DFT results

| Crystal | Case | Theory | Remark | Binding energy before reaction (negative if bound) [eV] | Reaction energy with the separated reactants as the zero of energy, to the product [eV] | Reaction energy relative to the separated reactants, product at the best site found [eV] |
|---|---|---|---|---|---|---|
| Cu(111) clean surface | reaction B2H6 → H* + B2H5* (dissociative adsorption), cell cross-section 0.88 nm² parallel to the surface | RPBE//r²SCAN+rVV10 | not checked against measurements | 0.50 | 0.48 | 0.44 |